At the a mean-field microkinetic model on rev-vdW-DF2 (worse than guessing on published processes) level, thermal ALD of Rh on Rh(211) from [RhCl(CO)2]2, then NH3 (doses: 10 Pa for 2 s then 100 Pa for 10 s, with 5 s purges) (remark: this model missed its lab check; every site acts as a step edge in the model; the model has no sink for the precursor's carbon, so any that stays limits growth; rests on which adsorbates are assumed to crowd each other; near this end, growth may be false, as it's under a layer whose volatility is assumed) shows a lowest deposition temperature within the ALD window, scanned from 50 to 400 °C of 50 °C.
At the a mean-field microkinetic model on rev-vdW-DF2 (worse than guessing on published processes) level, thermal ALD of Ru on Ru(0001) from Ru(C6H6)(tmm), then O2, then H2 (doses: 10 Pa for 2 s then 100 Pa for 10 s then 100 Pa for 10 s, with 5 s purges, tmm: trimethylenemethane) (remark: this model missed its lab check; the model has no sink for the precursor's carbon, so any that stays limits growth; rests on which adsorbates are assumed to crowd each other; the precursor may go on decomposing, so the real window may end far lower; the film may be impure) shows a lowest deposition temperature within the ALD window, scanned from 50 to 400 °C of 175 °C.
At the a mean-field microkinetic model on optB88-vdW//rev-vdW-DF2 (worse than guessing on published processes) level, thermal atomic layer deposition of RhSi from Rh(CH2CHCH2)(CO)2 and then Si3H8 on the silicon-terminated RhSi(011) surface (MnP structure, b < a < c) (doses: 10 Pa for 2 s then 100 Pa for 10 s, with 5 s purges) (remark: this model missed its lab check; growth from the precursor alone may be false; the model has no sink for the precursor's carbon, so any that stays limits growth; a dose's limit may be the assumed depth at some temperatures) shows a lowest deposition temperature within the ALD window, scanned from 50 to 400 °C of 200 °C.
At the a mean-field microkinetic model on r2SCAN+rVV10//rev-vdW-DF2 (worse than guessing on published processes) level, the Ir(acac)(CO)2/purge/O2/purge/NH3/purge sequence for thermal ALD of Ir on Ir(111) (doses: 10 Pa for 2 s then 100 Pa for 10 s then 100 Pa for 10 s, with 5 s purges, acac: acetylacetonate) (remark: this model missed its lab check; the model has no sink for the precursor's carbon, so any that stays limits growth) shows a lowest deposition temperature within the ALD window, scanned from 50 to 400 °C of 200 °C.
According to a mean-field microkinetic model on r2SCAN+rVV10//rev-vdW-DF2 (worse than guessing on published processes), molybdenum thermal ALD on the Mo(321) surface by alternating Mo(C6H6)2 and HCOOH pulses (doses: 10 Pa for 2 s then 100 Pa for 10 s, with 5 s purges) (remark: this model missed its lab check; every site acts as a step edge in the model; the precursor already loosens a ligand as it lands; the model has no sink for the precursor's carbon, so any that stays limits growth; saturation is unsure, as dense layers rebuild the surface) has a lowest deposition temperature within the ALD window, scanned from 50 to 400 °C of 350 °C.
At the a mean-field microkinetic model on rev-vdW-DF2 (worse than guessing on published processes) level, thermal ALD of MoSi2 on Si-terminated tetragonal MoSi2(112) using MoBr4 and then SiH3N(CH3)2 (doses: 10 Pa for 2 s then 100 Pa for 10 s, with 5 s purges) (remark: this model missed its lab check; growth from the precursor alone may be false; some by-products' volatility is assumed; saturation is unsure, as dense layers rebuild the surface; the precursor may go on decomposing, so the real window may end far lower; the film may be impure; a dose's limit may be the assumed depth at some temperatures) shows a lowest deposition temperature within the ALD window, scanned from 50 to 400 °C of 200 °C and a top of the ALD temperature window over a 50 to 400 °C sweep of 350 °C.
According to a mean-field microkinetic model on optB88-vdW//rev-vdW-DF2 (worse than guessing on published processes), thermal ALD of NbSi2 on Si-terminated NbSi2(10-12) from NbF5, then Si3H8 (doses: 10 Pa for 2 s then 100 Pa for 10 s, with 5 s purges) (remark: this model missed its lab check; saturation is unsure, as dense layers rebuild the surface; a dose's limit may be the assumed depth at some temperatures) has a lowest deposition temperature within the ALD window, scanned from 50 to 400 °C of 50 °C and a top of the ALD temperature window over a 50 to 400 °C sweep of 400 °C.